DFT results

acetylacetone (enol) adsorbed on bare bixbyite Y2O3(111), coverage 0.52 per nm², intact | r2SCAN+rVV10 (remark: at best metastable, as a reacted form is lower in r2SCAN+rVV10) | minimum C-Y distance between adsorbate C and surface Y 2.67 angstrom | minimum O-Y distance between adsorbate O and surface Y 2.31 angstrom | minimum C-O distance between adsorbate C and surface O 1.43 angstrom | largest C-C bond length change upon adsorption 0.147 angstrom | largest change in carbon-oxygen bond length on adsorption 0.113 angstrom | largest change in oxygen-hydrogen bond length on adsorption -0.051 angstrom